InGaZnO₄ (amorphous, low density, 5.24 g/cm³), O atom (bonded to 2 In and 1 Zn; 3.59 Å from the defect) at an O vacancy holding one H (charge -1; as H on metal; the missing O was bonded to 2 In and 2 Zn; nearest metals In at 1.7 Å, Zn at 1.8 Å, In at 2.1 Å, Zn at 2.3 Å and Ga at 3.4 Å) | HSE06 on r²SCAN geometries (remark: such values missed their lab check; a learned potential made the glass; it may ionize in a larger cell; metals trap two of the electrons, and in HSE06 such forms are almost never as stable as charge +1) | ¹⁷O quadrupolar coupling constant C_Q 5.08 MHz